According to r²SCAN, silver chromium diselenide (R-3m) has a Vzz at the Se nucleus of 8.80 ×10²¹ V/m² and a η of the EFG at Se of 0.00. According to r²SCAN shifted to the HSE06 gap, the silver bismuth selenide Ag5BiSe4 (Immm) has a long-wavelength refractive index of 3.60, a high-frequency dielectric constant ε∞ of 13.0, a refractive index n (λ = 589 nm) of 4.26, a Δn (long-wavelength limit) of 0.539, a Δn(589 nm) of 0.305 and a threshold energy for direct absorption of 1 per micrometer of 0.83 eV. According to r²SCAN, the Ca-Pd-Au compound Ca8PdAu2 (C2/m) has an average QTAIM charge of Ca of 1.15 e, an average QTAIM charge of Pd of -3.16 e and an average QTAIM charge of Au of -3.02 e. At the r²SCAN+rVV10 level, the gadolinium iridium chloride Gd6IrCl11 (C2/m) shows an average Bader volume of Gd of 17.5 Å^3, an average Bader volume of Ir of 34.5 Å^3 and an average Bader volume of Cl of 27.4 Å^3. At the r²SCAN level, the Y-Hf-Ir compound Y4HfIr5 (P4/mmm) shows an unscreened intraband plasma energy of 4.13 eV, a minimum unscreened plasma energy over polarizations of 3.43 eV, a lowest bulk plasmon energy of 13.01 eV, a plasmonic FOM (−Re ε/Im ε) at 633 nm of 0.55, a solar absorptance αs (opaque) of 38 % and a daylight transmittance of a 10 nm film of 41 %. According to r²SCAN, the Sc-Hf compound ScHf3 (Imm2) has an absorption cross section per particle volume (C_abs/V) for a small sphere immersed in water, 400 to 700 nm of 12 μm²/μm³ and an absorption cross section per particle volume (C_abs/V) for a small sphere immersed in water, 700 to 1350 nm of 5.6 μm²/μm³. According to r²SCAN, MgAg12In3 (P4/mmm) has an ε2^inter(3 eV) of 6.4 and an ε2^inter(5 eV) of 3.3. At the r²SCAN level, the strontium gold oxide SrAuO2 (Pmma) shows a Vzz at the Sr nucleus of -2.18 ×10²¹ V/m², a η of the EFG at Sr of 0.05, a Sr NQCC (absolute value) of 16.1 MHz and a highest nuclear quadrupole resonance frequency of strontium of 2.67 MHz. At the r²SCAN+rVV10 level, the strontium calcium tin sulfide SrCa2SnS4 (P2/m) shows a C46 of 15.4 GPa. According to r²SCAN+rVV10, C6H8MnN8O4 (Pnnm) has a calculated V(∂Eg^dir/∂V) of 1.39 eV, a slope of ln(magnetic moment) vs. ln(volume) of 0.01 and a hydrostatic bulk modulus of 10.2 GPa. At the r²SCAN+rVV10 level, the lithium yttrium protactinium selenide Li2Y2PaSe6 (C2/m) shows a spacing between the uppermost valence band and the next one of like spin of 1.62 eV and an energy distance to the opposite-spin VBM of 1.55 eV. According to r²SCAN+rVV10, AsSc5Te5 (C2/m) has a spectral width of the indefinite-permittivity range of 0.00 eV and a mean interband ε″ (800–2500 nm) of 6.1. At the r²SCAN+U level, thulium nickelate (Pnma) shows a formation energy per atom of -2.6 eV/atom. According to r²SCAN, SrLaMg6 (Amm2) has a 450 nm reflectance of 55 %, a 550 nm reflectance of 68 %, a 633 nm reflectance of 69 % and a 650 nm reflectance of 69 %. According to r²SCAN+rVV10, Sr3CaIr (C2/c) has a DOS at the Fermi level (SOC included) of 0.56 per eV per atom. At the r²SCAN level, Ba4Zn3Ge5 (P-6m2) shows a L* (CIELAB colour) of 69, an a* (CIELAB colour) of 5, a CIE 1976 b* coordinate of -1 and a CIELAB chroma C* of 5. According to r²SCAN, the La-Pt-Cu-In compound LaPtCuIn2 (P4/nmm) has an average QTAIM charge of La of 1.64 e, an average QTAIM charge of Pt of -1.53 e, an average QTAIM charge of Cu of -0.47 e and an average QTAIM charge of In of 0.18 e. At the r²SCAN level, the lutetium tin oxide Lu5Sn3O (P63/mcm) shows an ε2^inter(0.5 eV) of 39, an ε2^inter(0.75 eV) of 21, an ε2^inter(1 eV) of 25, an ε2^inter(1.25 eV) of 19, an ε2^inter(1.5 eV) of 16 and an ε2^inter(2 eV) of 16. According to r²SCAN+rVV10 shifted to the HSE06 gap, the rubidium uranium tin sulfide Rb3USn2S6 (C2/m) has a long-wavelength refractive index of 2.54, a high-frequency dielectric constant ε∞ of 6.47, a refractive index n (λ = 589 nm) of 2.97, a Δn (long-wavelength limit) of 0.372, a Δn(589 nm) of 0.761 and a threshold energy for direct absorption of 1 per micrometer of 1.95 eV. According to r²SCAN, the V-Pd-Au compound V2Pd6Au (C2/m) has an average QTAIM charge of V of 1.28 e, an average QTAIM charge of Pd of -0.34 e and an average QTAIM charge of Au of -0.53 e. At the r²SCAN level, the Ca-Mg compound Ca2Mg (I4/mmm) shows a plasma frequency ωp of 4.92 eV, a vF,rms of 6.13 ×10⁵ m/s, a product of electrical resistivity ρ and carrier mean free path λ of 13.3 ×10⁻¹⁶ Ω m², a minimum plasma energy ħω_p of 4.90 eV, a max. plasma freq. of 4.96 eV and a product of resistivity and electron mean free path along the most favourable axis of 13.1 ×10⁻¹⁶ Ω m². At the r²SCAN shifted to the HSE06 gap level, BaGe3O9Sr2 (P-1) shows a long-wavelength refractive index of 1.73, a high-frequency dielectric constant ε∞ of 3.00, a refractive index n (λ = 589 nm) of 1.75, a Δn (long-wavelength limit) of 0.014, a Δn(589 nm) of 0.014 and an Abbe's number of 49. At the r²SCAN+U level, the calcium bismuth manganese oxide CaBiMn2O6 (Pmn21) shows an absolute local spin moment on Mn including SOC of 3.15 Bohr magnetons and a total ms (with SOC) of 6.99 μB per formula unit. According to r²SCAN + spin-orbit coupling, K2RaTa2O7 (I4/mmm) has a r2SCAN gap with SOC of 2.26 eV. At the r²SCAN level, the rubidium cobalt hydride Rb3Co2H9 (P63/mmc) shows an average QTAIM charge of Rb of 0.82 e, an average QTAIM charge of Co of 0.50 e and an average QTAIM charge of H of -0.38 e. According to r²SCAN, the strontium calcium fluoride SrCa3F8 (Pm-3m) has a calculated VBM–CBM gap of 7.8 eV. According to r²SCAN+U, Ba2Cr3La3O15Ti2 (Cmmm) has a spacing between the uppermost valence band and the next one of like spin of 0.00 eV. At the r²SCAN level, Mn2Fe(CN)6 (P-31m) shows a Néel point of 29 K, a magnetic ordering temperature in the mean-field approximation of 46 K, an asymptotic Curie temperature of -27 K, a total magnon bandwidth W_mag of 5.1 meV and a maximum magnon velocity v_max of 1.6 km/s. According to r²SCAN, the Zr-In compound Zr5In3 (Cmmm) has a wavelength of the dip in reflectivity of 620 nm and a reflectance at the dip minimum of 51 %. At the r²SCAN level, S6SiTa3 (P63/mcm) shows an average Bader volume of Ta of 13.1 Å^3, an average Bader volume of Si of 13.8 Å^3 and an average Bader volume of S of 22.3 Å^3. At the r²SCAN level, Cu4Ge3SiSr2 (P-4m2) shows a plasma frequency ωp of 5.49 eV, a vF,rms of 7.60 ×10⁵ m/s, a product of electrical resistivity ρ and carrier mean free path λ of 12.7 ×10⁻¹⁶ Ω m², a minimum plasma energy ħω_p of 4.40 eV, a max. plasma freq. of 5.97 eV and a product of resistivity and electron mean free path along the most favourable axis of 10.7 ×10⁻¹⁶ Ω m². According to r²SCAN+rVV10, the sodium actinium uranium sulfide Na3Ac3US8 (R-3m) has a density-of-states mass of conduction electrons of 3.0 m0, a CB effective density of states at 300 K of 1.3e+20 per cm³, an energy of the next same-spin conduction band above the lowest conduction band of 0.19 eV, an energy separation to the opposite-spin conduction band minimum of 0.80 eV, an effective mass (holes) of 3.4 m0 and a valence-band density-of-states effective mass of 2.7 m0.